DFT results

r2SCAN+rVV10 run on C20H36N6NiS2 (P-1, No. 2) finished: effective mass of holes at 11° to the b-axis = 16 m0, hole mass m_h at 11 degrees from [1−11] = 30 m0
r2SCAN run on PdZnAl3 (Cmce) finished: DOS at E_F = 0.26 per eV per atom
r2SCAN+rVV10 run on KLiI2Br6 (P1, No. 1) finished: I 5p partial density of states at the Fermi level per eV per I atom = 0.24, Br 4p partial density of states at the Fermi level per eV per Br atom = 0.085
r2SCAN+U run on CeOF (R-3m) finished: m_h* (ab plane) = 16 m0
r2SCAN+rVV10 run on AuSn4Te2Se (P2/m, No. 10) finished: density of states at the Fermi level with spin-orbit coupling = 0.30 per eV per atom
r2SCAN run on Y2AlSn2 (P4/mbm, No. 127) finished: average Bader charge of Y = 1.51 e, average Bader charge of Al = 0.24 e, average Bader charge of Sn = -1.63 e
r2SCAN run on La3YIn (Cmcm) finished: Drude plasma frequency = 3.22 eV, Fermi-surface rms average of v_F = 3.04 ×10⁵ m/s, product of electrical resistivity ρ and carrier mean free path λ = 15.6 ×10⁻¹⁶ Ω m², plasma frequency along the direction where it is lowest = 2.82 eV, Drude plasma energy (maximum over directions) = 3.70 eV, ρλ along the most favorable axis = 11.8 ×10⁻¹⁶ Ω m²
r2SCAN+rVV10 run on V2MoSe6 (C2/m, No. 12) finished: ρλ along the worst axis = 520 ×10⁻¹⁶ Ω m²
r2SCAN run on Cs3Er(AsO4)2 (P-3m1, No. 164) (remark: 4f levels left out) finished: energy above the convex hull = 0.0 meV atom⁻¹, ρ_calc = 5.32 g/cm^3
r2SCAN+rVV10 run on Cs3Pb2CuCl9 (P-3m1) finished: Cu spin moment magnitude (with SOC) = 0.44 μB
r2SCAN run on ScPd2Cu (P4/mmm, No. 123) finished: V/N = 14.9 A^3/atom
HSE06 run on CuCdF5 (P-1) finished: calculated minimum vertical gap between the valence and conduction bands = 3.06 eV
r2SCAN run on YMgAuZn (F-43m, No. 216) finished: optical dielectric constant (real part, 633 nm) = -4.9, optical dielectric constant (imaginary part, 633 nm) = 9.8
r2SCAN run on AcPuO4(OH)2 (P-1) finished: energy above the convex hull = 25 meV atom⁻¹, cohesion energy = 5.20 eV per atom, ρ_calc = 7.47 g/cm^3, formation enthalpy with spin-orbit coupling = -2.404 eV per atom
r2SCAN run on AgSn (P21/m), 119Sn Mössbauer spectrum finished: Sn Mössbauer shift δ (w.r.t. CaSnO3 or SnO2) = 2.53 mm/s, quadrupole splitting ΔE_Q of Sn = 0.77 mm/s, electric field gradient (EFG) V_zz at tin nuclei = -9.24 ×10²¹ V/m², EFG asymmetry parameter η at the Sn site = 0.05
r2SCAN+rVV10 run on ZnCN3H6I3 (P1, No. 1) finished: linear pressure coefficient of E_g = 26.9 meV/GPa, calculated band gap volume deformation potential = -0.32 eV, calculated derivative of the smallest direct gap with respect to ln V = -0.22 eV, bulk modulus B = 11.9 GPa
r2SCAN+U+rVV10 run on KCrBrCl2 (P4/mmm) finished: net magnetic moment μ = 0.80 μ_B/atom
r2SCAN run on LaMn2B6 (Immm, No. 71) finished: V/N = 9.7 A^3/atom
r2SCAN run on germanium dioxide (GeO2) (I-42d, No. 122) finished: absolute value of eQV_zz/h at the oxygen nucleus = 7.46 MHz, highest ν_NQR(O) = 2.12 MHz
r2SCAN+rVV10 run on RbK4CuAs2 (P6_3/mmc, No. 194) finished: electric field gradient (EFG) V_zz at rubidium nuclei = 3.22 ×10²¹ V/m², EFG asymmetry parameter η at the Rb site = 0.00, absolute value of eQV_zz/h at the rubidium nucleus = 10.4 MHz, highest ν_NQR(Rb) = 5.19 MHz, electric field gradient (EFG) V_zz at copper nuclei = -9.47 ×10²¹ V/m², EFG asymmetry parameter η at the Cu site = 0.00
r2SCAN run on Ca3Si2As4 (C2/c, No. 15) finished: ΔH_f = -0.98 eV per atom
r2SCAN run on Sc2Co2Zn (Immm, No. 71) finished: d ln μ/d ln V of the magnetic moment μ = 3.08, bulk modulus B = 109 GPa
r2SCAN run on potassium hexafluorogallate (K3GaF6) (P2_1/c, No. 14) finished: first-neighbor distance r(Ga–F) = 1.90 Å, first-neighbor distance r(K–F) = 2.54 Å
r2SCAN+rVV10 run on Tl2Pb3HgCl8 (R3m, No. 160) finished: V/N = 36.3 A^3/atom
r2SCAN run on Sc4NiRh2Au (R-3m, No. 166) finished: C11 = 189 GPa, C12 = 107 GPa, C13 = 97.5 GPa, C33 = 191 GPa, C44 = 39.5 GPa, C14 = -8.5 GPa
r2SCAN+rVV10 run on La4IrTe3 (Cmmm, No. 65) finished: ratio of absorption cross-section to particle volume for a small sphere suspended in water at wavelengths of 400 to 700 nm = 8.8 μm²/μm³, ratio of absorption cross-section to particle volume for a small sphere suspended in water at wavelengths of 700 to 1350 nm = 10 μm²/μm³
r2SCAN run on Bi14WO24 (I4/m, No. 87) finished: DOS at E_F = 0.21 per eV per atom
r2SCAN + spin-orbit coupling run on FeAsSe (P21) finished: SOC-induced valence-band spin splitting = 1 meV, spin splitting Δ_CB = 0.00 meV
r2SCAN run on Y3Sc4Ir4 (Immm, No. 71) finished: optical dielectric constant (real part, 633 nm) = 0.66, optical dielectric constant (imaginary part, 633 nm) = 16
r2SCAN run on LaZn3As3 (R-3) finished: bulk modulus K = 63 GPa
r2SCAN+U run on MgCrSi2O6 (P21/c) finished: electron effective mass along b = 8.4 m0, conduction-band effective mass at 24° from [101] = 11 m0, conduction-band effective mass at 9° from [10−1] = 20 m0
r2SCAN run on DyNiGe (Pnma, No. 62) finished: C11 = 178 GPa, C12 = 57.2 GPa, C13 = 73.1 GPa, C22 = 219 GPa, C23 = 100 GPa, C33 = 181 GPa